Simulation summary

formula, symmetry, system, method, remark, result
HCOOH* → CHOH* + O* on Ru(0001) already carrying 9.8 × 10¹⁴ CO/cm², -, 1.02 nm² of surface per periodic cell, optB88-vdW//rev-vdW-DF2, the same calculation in rev-vdW-DF2 missed its lab check on clean surfaces' barriers, "Ea from the adsorbed reactant 1.55 eV; reverse activation barrier from the separately adsorbed products 1.48 eV; ETS(covered) − ETS(clean), both relative to the gas phase 0.52 eV"
hydrogen-terminated germanium (110) with one Ge-H bond per top-layer atom, -, "etch step (*Ge)(*GeH)2GeH + HBr(g) → (*Ge)(*GeH)2GeBr + H2(g) (HBr replacing H), computational cell spanning 1.36 nm² in the surface plane", HSE06-D3(BJ)//r2SCAN+rVV10 with a CCSD(T) cluster correction, r2SCAN+rVV10 missed its lab check on barriers; includes a rearrangement after desorption, "overall activation energy (maximum energy rise from any state to any later state, desorption included) 1.46 eV"
MgO, Fm-3m, "P on O's site, net spin 0 μB at charge +3 and 1 μB at charge +2", r²SCAN, it has rearranged away from the named sites; one charge is never the lowest (negative U); this method missed its lab check, triple donor level (+3/+2) above Ev 1.45 eV; triple donor level (+3/+2) below Ec 4.24 eV
H2S adsorbed on bare amorphous HfO2, -, "coverage 0.84 per nm², reacted: split into SH (on Hf) and H (on O), 1 S-H bond opened", ωB97M-V//r2SCAN+rVV10, "not checked against measurements; one small patch, and a learned potential made the glass; other products may be lower", "adsorption energy with surface reaction, referenced to the gas-phase molecule (exothermic negative) -2.16 eV"